rhombohedral ZrAl2MgN4 (space group R-3m), neutral N-site vacancy, N-rich
functional: r2SCAN
defect formation energy: 3.92 eV

Ag2BeSiO4 (space group Pca21), neutral O vacancy, O-rich
functional: HSE06
defect formation energy: 4.07 eV

orthorhombic Rh2FeTc5 (space group Amm2), neutral Fe-site vacancy, Fe-rich
functional: r2SCAN
defect formation energy: 2.25 eV

monoclinic Ag6BiO11C (space group Cc), neutral O-site vacancy, O-rich
functional: r2SCAN
defect formation energy: 0.11 eV